With PET-OMAD-S (machine-learned potential), we obtain for Li2InGa2As (P3m1) an E_f of -0.26 eV atom⁻¹.